With harmonic transition-state theory on r2SCAN+rVV10//rev-vdW-DF2, we obtain for the decomposition of adsorbed BH2N(C(CH3)(NCH3))(CH3) to adsorbed N,N'-dimethylacetamidinate and adsorbed BH2 over Ru(0001) (Me-amd: N,N'-dimethylacetamidinate) (remark: the same calculation in rev-vdW-DF2 missed its lab check on barriers) a log10 k_f(200 °C) in s⁻¹ of 4.3, a log10 k_f(300 °C) in s⁻¹ of 6.1, a log10 k_f(400 °C) in s⁻¹ of 7.3, a log10 of the reverse reaction rate per site in s⁻¹ at unit coverages and 300 °C of 8.8 and a log10 of the reactive uptake coefficient per gas-surface collision at T = 300 °C of 0.0.